{"compound": "Sc4Ru3Co", "space_group": "I4/mmm", "system": "(100) surface, 4.4 Å film", "method": "HSE06", "calculated VBM–CBM gap [eV]": 0.00}
{"compound": "CdNaK2F6", "space_group": "I4/m, #87", "system": "(100) surface plane, 12.0 Å thick layer", "method": "HISS", "calculated VBM–CBM gap [eV]": 0.00}
{"compound": "CuPd6As", "space_group": "I4/mmm, #139", "system": "(100) surface plane, 8.1 Å thick layer", "method": "HSE06", "calculated VBM–CBM gap [eV]": 0.00}
{"compound": "In2PtSc", "space_group": "I4/mmm, #139", "system": "(100) surface plane, 6.7 Å thick layer", "method": "PBEsol", "calculated VBM–CBM gap [eV]": 0.00}
{"compound": "IrNb", "space_group": "P4/mmm, #123", "system": "(101) surface plane, 11.4 Å thick layer", "method": "HISS", "calculated VBM–CBM gap [eV]": 0.00, "experimental value": "bulk IrNb (phase not stated): band gap 0 eV (a metal, no gap)"}
{"compound": "CuAu2Ta", "space_group": "P4/mmm, #123", "system": "(110) surface plane, 8.2 Å thick layer", "method": "HSE06", "calculated VBM–CBM gap [eV]": 0.00}
{"compound": "Nb2ZrC2", "space_group": "Immm, #71", "method": "HSE06", "calculated VBM–CBM gap [eV]": 0.00}
{"compound": "Ni2PtCoGe2", "space_group": "P4mm, #99", "method": "LDA", "calculated VBM–CBM gap [eV]": 0.00}